Computed values

Formula	Case	Functional	Net spin on the atom (in its Voronoi cell) [electrons]
silicon-I	vacancy-O pair (v_{Si}–Oᵢ), charge -1, spin 1/2, about C2v symmetry, nucleus: Si with 4 Si at 2.35 to 2.36 Å, 3.94 Å from the atom with the most spin, mean of 4 alike	PBEsol on HSE06 geometries	0.017